DFT results

Compound & Symmetry & Case & Functional & Remark & ΔE$_{f}$ [eV] \\
\hline
AlFeLa$_{2}$O$_{6}$ & R$\bar{3}$, no. 148 & neutral Al antisite on the Fe site (Al$_{\mathrm{Fe}}$), 40-atom supercell, elemental reference states & DFT-PBEsol & not the ground state & -5.0 \\